MgCdPd3Si [#160] | DFT-PBEsol | energy of formation -0.62 eV/atom
Pd5InSb [P4/mmm] | optB86b-vdW | energy of formation -0.45 eV/atom
La2CdSi2 [#71] | vdW-DF-cx | energy of formation -0.60 eV/atom
ordered Al0.75Ga0.25Te0.25Se0.5S0.25 [#6] | rev-vdW-DF2 (remark: doubtful: it includes the strain energy of another functional's geometry) | energy of formation -0.66 eV/atom
CdPb3TeSSe2 [#38] | r2SCAN+rVV10+SOC (remark: doubtful: it includes the strain energy of another functional's geometry) | energy of formation -0.50 eV/atom
ordered SnS0.4Se0.6 [#71] | DFT-HSE06 | energy of formation -0.37 eV/atom
MgSc2Cu [P4/mmm] | DFT-r2SCAN | energy of formation -0.17 eV/atom
InTaF6 [#225] | DFT-PBEsol | energy of formation -2.89 eV/atom
Rb3OI [#221] | SevenNet-0 (machine-learned potential) | energy of formation -1.24 eV/atom
lanthanum tungsten nitride [#11] | DFT-r2SCAN | energy of formation -1.23 eV/atom
ordered Hg0.4Zn0.6S [#160] | DFT (LDA) (remark: doubtful: it includes the strain energy of another functional's geometry) | energy of formation -0.58 eV/atom
HfMoNi6 [P-6m2] | PET-OMat-S (machine-learned potential) | energy of formation -0.28 eV/atom
Bi2InSbTe6 [Cm] | vdW-DF3-opt1 (remark: doubtful: it includes the strain energy of another functional's geometry) | energy of formation -0.19 eV/atom
magnesium metaborate [#66] | DFT-r2SCAN | energy of formation -2.56 eV/atom
W2Rh [#227] | DFT-HSE06 | energy of formation 0.42 eV/atom
AgCNSe [#58] | WC (remark: doubtful: it includes the strain energy of another functional's geometry) | energy of formation 0.45 eV/atom
Rb2TaSBr5 [I4mm] | PET-OMAD-S (machine-learned potential) | energy of formation -1.42 eV/atom
ZrTaNb2 [#225] | optB88-vdW | energy of formation 0.06 eV/atom
Rh5Al [#123] | DFT-HSE06 | energy of formation -0.37 eV/atom
YTi2Ru3 [P4/mmm] | PET-OMat-S (machine-learned potential) | energy of formation -0.55 eV/atom
Cd3HgZnSTe4 [Cm] | DFT-r2SCAN | energy of formation -0.51 eV/atom
rhenium triboride [#166] | BLYP | energy of formation -0.07 eV/atom
stannite Cu2CdSiTe4 [I-42m] | DFT-PBEsol | energy of formation -0.13 eV/atom
ordered Al0.5In0.5P0.75Sb0.25 [#25] | DFT (LDA) | energy of formation -0.29 eV/atom